First-principles data

Cu5SnP [P4/mmm], 119Sn Mössbauer spectrum
functional: r²SCAN
Sn Mössbauer isomer shift with respect to CaSnO3 or SnO2: 1.57 mm/s
Sn quadrupole splitting: 0.87 mm/s
Vzz(Sn): -10.4 ×10²¹ V/m²
Sn quadrupolar asymmetry parameter ηQ: 0.00

Ga3Sn [Fm-3m], 119Sn Mössbauer spectrum
functional: r²SCAN
Sn Mössbauer isomer shift with respect to CaSnO3 or SnO2: 2.65 mm/s
Sn quadrupole splitting: 0.00 mm/s

CaSnGeO5 [C2/c, no. 15], 119Sn Mössbauer spectrum
functional: r²SCAN
Sn Mössbauer isomer shift with respect to CaSnO3 or SnO2: 0.05 mm/s
Sn quadrupole splitting: 1.31 mm/s
Vzz(Sn): -15.7 ×10²¹ V/m²
Sn quadrupolar asymmetry parameter ηQ: 0.21

CaAg2SnF8 [P2/m, no. 10], 119Sn Mössbauer spectrum
functional: r²SCAN
Sn Mössbauer isomer shift with respect to CaSnO3 or SnO2: -0.21 mm/s
Sn quadrupole splitting: -1.11 mm/s
Vzz(Sn): 13.4 ×10²¹ V/m²
Sn quadrupolar asymmetry parameter ηQ: 0.12